DFT results

| formula | space group | case | functional | remark | result |
|---|---|---|---|---|---|
| zinc-blende GeSi | F-43m | Ru on Si's site, ordered model, neutral, 1e20 defects/cm³ | r2SCAN + T-matrix and Boltzmann transport | this method missed its lab check; the real, disordered material conducts heat much less well | average phonon-defect scattering rate at 0.5 THz due to the mass difference only 0.010 ns⁻¹; average phonon-defect scattering rate at 1 THz due to the mass difference only 0.19 ns⁻¹; average phonon-defect scattering rate at 1.5 THz due to the mass difference only 1.4 ns⁻¹; average phonon-defect scattering rate at 2 THz due to the mass difference only 9.1 ns⁻¹; average phonon-defect scattering rate at 3 THz due to the mass difference only 44 ns⁻¹; average phonon-defect scattering rate at 4 THz due to the mass difference only 20 ns⁻¹ |
| 4H-SiC | P63mc | Cu on Si's site, 4H polytype, charge -1, spin 1, on the hexagonal site of Si, about C3v symmetry, nucleus: Cu with 4 C at 2.00 to 2.03 Å, part of the defect and with the most spin | HSE06 | transition-metal guests' couplings missed their lab check; not fully relaxed; much of the isotropic part may be the PAW potential's error; the orbital term is left out, and may be large | smallest-magnitude principal value of the ⁶³Cu hyperfine tensor -95.4 MHz; middle-magnitude principal ⁶³Cu HFCC -95.4 MHz; largest-magnitude principal value of the ⁶³Cu hyperfine tensor -252 MHz; ⁶³Cu Fermi contact term due to core polarisation -64.1 MHz |
| reaction CoCp(CO)2(g) + 4 SiH2I2(g) → CoSi2(s) + CpH(g) + 2 SiI4(g) + 2 CO(g) + 7/2 H2(g) | - | - | rev-vdW-DF2 | this method missed its lab check, putting depositions too far uphill | E_elec(products) − E_elec(reactants) -0.03 eV; free energy of reaction, ΔGr, at 200 °C and a partial pressure of 1 bar for each gas -1.87 eV; free energy of reaction, ΔGr, at 300 °C and a partial pressure of 1 bar for each gas -2.22 eV; free energy of reaction, ΔGr, at 400 °C and a partial pressure of 1 bar for each gas -2.57 eV |
| the reaction Ru(CH2CHCHCH2)(CO)3* + O* → Ru(CH2CHCHCH)(CO)3* + OH* on Ru(0001) | - | - | optB88-vdW//rev-vdW-DF2 | this method puts whole depositions too far uphill | reaction energy relative to isolated adsorbed species, without coadsorbate interactions 0.44 eV |
| vacuum-separated Hf0.5Zr0.5O2 (001) slab containing 2 cation layers and constructed from the monoclinic structure (space group P21/c) | - | Hf and Zr in alternate planes, with 2 × (O replaced by 2 F) on each face per 27 Å² cell | r2SCAN+rVV10 | not checked against measurements | mean bond length of F bound to 1 cation (at the face with the higher vacuum level) 1.89 Å; mean Bader charge of F bound to 1 cation (at the face with the higher vacuum level) -0.66 e; ⟨M–F⟩ bond length of 2-coordinated F at the higher-vacuum-level termination 2.09 Å; ⟨q_Bader⟩ of F bound to 2 cations at the higher-E_vac surface -0.74 e; ⟨M–O⟩ bond length of 3-coordinated O at the higher-vacuum-level termination 2.09 Å; ⟨q_Bader⟩ of O bound to 3 cations at the higher-E_vac surface -1.29 e |
| amorphous HfO2 with 6.7 OH per nm² | - | reaction [C6H5S]* + HfCp(NMe2)3 → NMe2* + [C6H5S]Hf(C5H5)(NMe2)2 (HfCp(NMe2)3 = (cyclopentadienyl)tris(dimethylamido)hafnium) at a full inhibitor layer of benzenethiol (bound by PhSH + OH* → C6H5S* + H2O; 4.2 per nm²), less one molecule per cell,, 1.19 nm² cell, gas at 10 Pa | transition-state theory on rev-vdW-DF2//r2SCAN+rVV10 | not checked against measurements; from a constrained structure, not a true saddle; one patch of a glass that a learned potential made; with estimated vibrations | log10(net TOF / s⁻¹) at 150 °C, without competing reactions -19.1; log10(net TOF / s⁻¹) at 250 °C, without competing reactions -16.8; log10(net TOF / s⁻¹) at 350 °C, without competing reactions -15.2 |
| β-Ga2O3 | C2/m | interstitial potassium diffusion, path: the lowest for long-range travel along one line, charge +1 | HSE06 | a rival form or path lies close; not checked against measurements | lowest eigenvalue of the saddle-point elastic dipole tensor relative to the orientation-averaged ground state (positive for lattice expansion) -18.8 eV; middle principal value of the elastic dipole difference between the transition state and the orientational average of the ground state, positive for expansion 4.3 eV; largest eigenvalue of ΔPij = Pij(saddle) − ⟨Pij(ground state)⟩ averaged over orientations (positive for lattice expansion) 6.9 eV |
| a-InZnO (In:Zn = 1:3) | - | O atom (neighbours Zn at 1.93 Å (which has 4 O), Zn at 2.00 Å (4 O), Zn at 2.07 Å (3 O), In at 2.10 Å (5 O); 2.45 Å from the defect) at an O vacancy holding one H (charge +1; as H on metal; the missing O was bonded to 3 In and 1 Zn; nearest metals Zn at 2.0 Å, In at 2.1 Å, In at 2.2 Å, In at 2.7 Å and Zn at 2.8 Å) | r2SCAN ΔSCF | not checked against measurements; a learned potential made the glass; without the cell's charged background, about 0.2 eV higher per unit of positive charge | XPS chemical shift ΔEb of the O 1s level relative to its mean in the defect-free film 0.51 eV |
| gas-phase reaction Cu2I2 → 2 CuI | - | - | ωB97M(2)//PBE0-D3(BJ) | not checked against measurements | ΔH_diss at 298 K 247.5 kJ/mol |
| bare, unpassivated (110) RuAl | - | surface Ru atom (bonded to 6 Al and 4 Ru, and to Al of the adsorbate; level with the adsorbate-free surface's top heavy atom) beside reacted AlMe2(OiPr) (split into C4H10AlO (on Al and Ru) and CH3 (on Ru)), coverage 1.00 per nm² | PBEsol ΔSCF on r2SCAN+rVV10 geometries | its lab check passed, but had no case like this; other products may be lower | Ru 3d5/2 binding energy shift relative to the substrate peak -0.12 eV |
| hydrogen loss from adsorbed N2H4 (N2H4* → NH2NH* + H*) on the Ir(111) slab carrying 1.2 preadsorbed C5H4Me groups per nm² | - | 1.61 nm² cell | harmonic transition-state theory on r2SCAN+rVV10//rev-vdW-DF2 | the same calculation in rev-vdW-DF2 missed its lab check on clean surfaces' barriers; any barrier to entering the layer is left out | log₁₀ of the reaction probability per gas-surface collision at 300 °C, without blocking by the layer 0.0 |
| gaseous VH2 | - | name: vanadium dihydride | ωB97M-V without VV10//ωB97X-D3(BJ) | - | permanent electric dipole moment 3.41 D |
| bare (0001) surface of α-Al2O3 | - | ordered monolayer of the thiol C6H5F9S (R-SH → RS* + H*, R = 1H,1H,2H,2H-perfluorohexyl, H* on a surface anion) | optB88-vdW on rev-vdW-DF2 geometries | this kind of calculation missed its lab check | packing density with the lowest energy per molecule among 2.04, 2.56 and 3.41 2.04 molecules/nm² |
| amorphous multicomponent oxide with In, Ga and Zn cations in a mole ratio of 5:1:3 | - | In atom (bonded to 6 O; to 5 O without the defect; 3.45 Å from the defect) at interstitial H (charge -1; as H on metal; nearest metals In at 1.9 Å, In at 2.1 Å, Ga at 2.2 Å, Zn at 3.0 Å and Zn at 3.1 Å) | LAK on r2SCAN geometries | such values missed their lab check, which had only other elements; a learned potential made the glass; usually not the lowest form at this charge | ¹¹⁵In nuclear quadrupole coupling constant (C_Q) 355 MHz |
| GaP | F-43m | C_Ga at the (110) APB, after sliding sideways from the ideal structure, charge +1, relative to its site in the bulk | r2SCAN (VASP) | not checked against measurements; the reference site may not be converged | segregation energy at a site with 3 phosphorus and 1 gallium neighbours, 0.9 Å from the fault centre -0.863 eV; site energy at 2.9 Å from the fault center with 4 P neighbors 0.196 eV; site energy at 4.9 Å from the fault center with 4 P neighbors -0.138 eV; site energy at 6.8 Å from the fault center with 4 P neighbors 0.142 eV |
| Al adatom on fcc Al(210) | - | ideal cut | RPBE | the same calculation in r2SCAN missed its lab check; this ideal face wouldn't be stable in equilibrium | diffusion barrier Em along [001] 0.51 eV; energy barrier to migration at right angles to [001] 0.68 eV |
| 3R-MoS2 | R3m | gallium at the molybdenum position | DD-RSH-CAM | - | nearest-neighbor Ga-S distance (charge state 0) 2.44 Å; displacement of Ga from the lattice site in charge state 0 0.01 Å; nearest-neighbor Ga-S distance (charge state -1) 2.42 Å; displacement of Ga from the lattice site in charge state -1 0.01 Å; nearest-neighbor Ga-S distance (charge state -2) 2.41 Å; displacement of Ga from the lattice site in charge state -2 0.02 Å |
| gaseous OsO | - | name: osmium monoxide | r2SCAN-D4//ωB97X-D3(BJ) | not checked against measurements | anion VDE 2.05 eV |
| gaseous Rh(NH2)3⁺ | - | doublet, cation of: triamidorhodium | ωB97X-D3(BJ) | - | center–ligand internuclear distance R(Rh–N) 1.820 Å; ∠N–Rh–N 120 degrees |
| Ge | Fd-3m | As on Ge's site at the intrinsic stacking fault on (111), charge 0, with its carrier, as in a heavily doped crystal | PBEsol on rescaled r2SCAN geometries (VASP) | not checked against measurements | segregation energy at the site closest to the fault plane (negative = bound) -0.033 eV |
| [Pt(C2H3N3)(OH)(H2O)2]⁺(aq) | - | square planar, singlet, ligand bound by 1 ring N, protonated at ring N; ligand, in any protonation state: 1,2,4-triazole | B3LYP-D4/C-PCM with 12 explicit outer waters | - | mean coordination bond length ⟨Pt–N(ring)⟩ 1.997 Å; mean platinum–oxygen distance for coordinated OH⁻ 2.010 Å; average Pt–O distance to the coordinated water molecules 2.071 Å; no. of H-bonds donated to outer H₂O 6; hydrogen-bond number NHB (donor: outer waters, acceptor: solute) 4 |
| Y3Ir | Pnma | r2SCAN structure, axes c < a < b | r²SCAN | - | (ρ₀λ)_a, constant mean free path 34.3 ×10⁻¹⁶ Ω m²; resistivity–mean free path product for transport along b, constant-λ approximation 33.7 ×10⁻¹⁶ Ω m²; ρλ along the c axis at constant λ 29.3 ×10⁻¹⁶ Ω m²; ρ·λ (constant-MFP model, with ρ taken as 3/Tr σ) 32.3 ×10⁻¹⁶ Ω m² |
| clean (010) face of orthorhombic NiSi (Pnma, shortest axis b) | - | surface Ni atom (bonded to 4 Si, and to S of the adsorbate; 0.2 Å above the adsorbate-free surface's top heavy atom) beside reacted SF6 (split into F3S (on Ni) and 3 × F (on Si)), coverage 0.89 per nm² | r2SCAN on r2SCAN+rVV10 geometries | the thin slab distorts; the surface is metastable, as it has a lower form; other products may be lower | Ni Bader charge (ground state) -0.30 e; Q_Bader of Ni (final state, incl. core-hole charge) -0.02 e |
| single Mn adatom on free-standing pristine graphene | - | - | RPBE on r2SCAN+rVV10 geometries | the same calculation in r2SCAN+rVV10 missed its lab check; may not be converged | adsorption energy at the most stable site, relative to the isolated atom (positive = bound) -0.24 eV; relative energy of the permeation transition state (reference: isolated atom) 7.37 eV |